Computed values

- a-SiO₂ with a surface OH coverage of 4.1 per nm², tetrakis(dimethylamido)molybdenum adsorbed on a full inhibitor layer of (dimethylamino)trimethylsilane (bound by SiMe3(NMe2) + H* → SiC3H9* + C2H7N; 2.8 per nm²), less one molecule per cell,, 1.45 nm² cell: transition-state theory on HSE06-D3(BJ)//r2SCAN+rVV10 (remark: not checked against measurements; one patch of a glass that a learned potential made; the slab has a lower form; with estimated vibrations) Ea(molecular desorption, 250 °C) in the Arrhenius rate law 0.65 eV, log10 k_des (k_des in s⁻¹) for desorption of the intact molecule at 150 °C 10.9, log10 k_des (k_des in s⁻¹) for desorption of the intact molecule at 250 °C 12.4